[GW (G0W0 from r2SCAN)] Cu2CdSiS2Se2 (Fmm2), under 2 GPa: calculated bandgap = 1.6 eV
[PET-OMat-S (machine-learned potential)] Ca3S2Te (P-3m1): elastic constant C44 = 37.77 GPa, VRH Poisson's ratio = 0.233, polycrystalline longitudinal elastic wave velocity vl = 5.284 km s⁻¹, polycrystalline transverse sound velocity = 3.116 km s⁻¹, Debye temperature ΘD from the average sound velocity = 345.9 K
[r2SCAN+D3(BJ)-ATM] RbLiMoO4 (I-4) (remark: without LO-TO splitting): maximum zone-center phonon frequency (no LO-TO splitting) = 932 1/cm
[HSE06] CuScBiCrO6 (Cm) (remark: doubtful): calculated bandgap = 1.3 eV
[PBEsol] Cr3Si-type Ta3Si: volume = 16 Å3/atom
[PBEsol] Cu2Sn2As3Sb (C2): average nearest-neighbor distance at the 4-coordinate Cu site = 2.381 angstrom
[PBEsol] Y6InSnC2 (Fm-3m): lowest zone-centre optic mode frequency (negative when imaginary) = 61.67 1/cm
[r2SCAN] Be2CdHgTe4 (I-4) (remark: doubtful): electron effective mass = 0.19 m_0
[PBEsol] RhPtGe (F-43m): volume = 16 Å3/atom
[PBEsol] scheelite-type BaWO4 (I41/a), +3.6% shear strain between [110] and [001]: strain energy Es = 1.791 meV atom⁻¹, shear stress τ = 0.963 GPa
[LAK] Sr2AgSb (R-3m) (remark: doubtful: the gap is so narrow that the bands may be inverted): harmonic mean of the directional hole effective masses = 0.091 m_0
[evGW0@r2SCAN] tetradymite-type Bi2Te2Se (R-3m): calculated lowest direct band-gap energy E_dir = 0.675 eV; vs observed: band gap = 0.3 eV
[WC] Zn2La2CuAgP4 (Cm) (remark: doubtful: the gap is so narrow that the bands may be crossed or inverted): calculated lowest direct band-gap energy E_dir = 0.201 eV
[HSE06] NbRhCu4 (F-43m), under 9 GPa: lowest zone-centre optic mode frequency (negative when imaginary) = 94.48 1/cm
[PBEsol] MgZnSeTe (R3m): εs = 9
[r2SCAN] HfZr5Rh4Cu2 (I4mm): density ρ = 9.309 g/cm3, average nearest-neighbor distance ⟨dNN⟩ = 2.811 angstrom, lattice parameter a = 4.665 angstrom, c-axis length = 19.23 angstrom, average distance from Hf to its 8 nearest neighbors = 2.804 angstrom, average distance from Zr to its 8 nearest neighbors = 2.836 angstrom
[PET-OMAD-S (machine-learned potential)] Mo3Ta2NbC6 (P-3m1): isotropic shear modulus μ (Hill approximation) = 149.4 GPa, E_Hill = 387.2 GPa, elastic constant C11 = 507.7 GPa, elastic constant C12 = 207.7 GPa, elastic constant C13 = 239.0 GPa, elastic constant C33 = 459.5 GPa
[r2SCAN] Ti6HfNb2In3 (Cmmm), +2.4% biaxial strain in the (001) plane: volume = 19 Å3/atom
[r2SCAN] Mn2OsSi (Pmmm), (100) in-plane biaxial strain of +1.2% (remark: doubtful): lowest zone-centre optic mode frequency (negative when imaginary) = 134.6 1/cm
[r2SCAN+SOC] Ba4P2O (Cmce), (001) in-plane biaxial strain of +0.5%: volume = 32 Å3/atom
[HSE06] LaAgO2 (P63/mmc): calculated lowest direct band-gap energy E_dir = 4.316 eV
[HSE06] Cu4Zn2Si2Se5S3 (P1): volume = 20 Å3/atom
[Stillinger-Weber (force field)] Cd2Zn2STe3 (Amm2): volume = 29 Å3/atom
[LDA] SrPdP (I4_1md), -1.5% strain along the [100] axis, no transverse cell relaxation: electronic density of states near the Fermi level (within about 0.2 eV) = 0.404 states/eV per atom, strain energy Es = 1.967 meV atom⁻¹, stress along the uniaxial loading direction (positive for tension) = -2.074 GPa
[r2SCAN] AgHg2GaTe4 (I-42m), (001) in-plane biaxial strain of -1.2%: lowest zone-centre optic mode frequency (negative when imaginary) = 21.31 1/cm
[HSE12] LiCdPTe4 (I-4): calculated bandgap = 1.7 eV
[HSE06] Mn5Al3 (Im-3m) (remark: without LO-TO splitting): maximum zone-center phonon frequency (no LO-TO splitting) = 308 1/cm
[vdW-DF3-opt2] PtSSe (P-3m1): calculated bandgap = 0.0 eV
[r2SCAN] AcCuSO6 (P312): heat of formation = -1.7 eV atom⁻¹
[TPSSh] GeS2 (P21/c): calculated lowest direct band-gap energy E_dir = 3.502 eV
[r2SCAN] AlN (Fm-3m), -2.4% biaxial strain in the (001) plane: density ρ = 4.256 g/cm3, average nearest-neighbor distance ⟨dNN⟩ = 1.970 angstrom, shortest N–neighbor distance in the first coordination shell = 1.970 angstrom, distance from N to its farthest first-shell neighbor = 2.059 angstrom, out-of-plane strain ε⊥ for the (001) orientation = 2.006 %; vs observed: unstrained AlN (phase not stated): density = 3.26 g/cm³ (298 K, hexagonal)
[r2SCAN] Y2HfTi3Ir4 (C222), +1.6% uniaxial strain along [100]: electronic density of states near the Fermi level (within about 0.2 eV) = 0.935 states/eV per atom, strain energy Es = 1.980 meV atom⁻¹, stress along the uniaxial loading direction (positive for tension) = 2.112 GPa